Computed values

L10 PdCd
functional: r2SCAN+rVV10
Drude plasma frequency for E ∥ a: 6.35 eV
b-axis plasma energy ħω_p: 6.35 eV
ω_p,c: 8.69 eV
maximum directional plasma frequency ω_p,max: 8.69 eV

Th4Si3S (space group I4/mmm)
functional: r2SCAN+rVV10
Drude plasma frequency for E ∥ a: 3.53 eV
b-axis plasma energy ħω_p: 3.53 eV
ω_p,c: 2.94 eV
maximum directional plasma frequency ω_p,max: 3.53 eV

Sc2HfSe4 (space group Cmmm)
functional: r2SCAN+rVV10
Drude plasma frequency for E ∥ a: 3.48 eV
b-axis plasma energy ħω_p: 3.88 eV
ω_p,c: 4.12 eV
maximum directional plasma frequency ω_p,max: 4.12 eV

CaAg6Ge2 (space group P4/mmm)
functional: r2SCAN+rVV10
Drude plasma frequency for E ∥ a: 5.39 eV
b-axis plasma energy ħω_p: 5.39 eV
ω_p,c: 5.81 eV
maximum directional plasma frequency ω_p,max: 5.81 eV

HgGeS (space group Pmmn)
functional: r2SCAN+rVV10
Drude plasma frequency for E ∥ a: 1.33 eV
b-axis plasma energy ħω_p: 1.07 eV
ω_p,c: 0.98 eV
maximum directional plasma frequency ω_p,max: 1.33 eV

La5P4Te (space group Immm)
functional: r2SCAN+rVV10
Drude plasma frequency for E ∥ a: 2.84 eV
b-axis plasma energy ħω_p: 3.11 eV
ω_p,c: 2.32 eV
maximum directional plasma frequency ω_p,max: 3.11 eV

CaRhAs2 (space group Cmcm)
functional: r2SCAN+rVV10
Drude plasma frequency for E ∥ a: 4.90 eV
b-axis plasma energy ħω_p: 1.98 eV
ω_p,c: 4.40 eV
maximum directional plasma frequency ω_p,max: 4.90 eV

In3Se4 (space group R-3m)
functional: r2SCAN+rVV10
Drude plasma frequency for E ∥ a: 4.05 eV
b-axis plasma energy ħω_p: 4.05 eV
ω_p,c: 1.21 eV
maximum directional plasma frequency ω_p,max: 4.05 eV

LiCa3Te4 (space group Pm-3m)
functional: r2SCAN+rVV10
Drude plasma frequency for E ∥ a: 1.93 eV
b-axis plasma energy ħω_p: 1.93 eV
ω_p,c: 1.93 eV
maximum directional plasma frequency ω_p,max: 1.93 eV

Ba4As3 (space group I-43d)
functional: r2SCAN+rVV10
Drude plasma frequency for E ∥ a: 1.41 eV
b-axis plasma energy ħω_p: 1.41 eV
ω_p,c: 1.41 eV
maximum directional plasma frequency ω_p,max: 1.41 eV

Cs2BiHgBr6 (space group Fm-3m)
functional: r2SCAN+rVV10
Drude plasma frequency for E ∥ a: 2.49 eV
b-axis plasma energy ħω_p: 2.49 eV
ω_p,c: 2.49 eV
maximum directional plasma frequency ω_p,max: 2.49 eV

KSrN4 (space group I41/amd)
functional: r2SCAN+rVV10
Drude plasma frequency for E ∥ a: 1.71 eV
b-axis plasma energy ħω_p: 1.71 eV
ω_p,c: 1.96 eV
maximum directional plasma frequency ω_p,max: 1.96 eV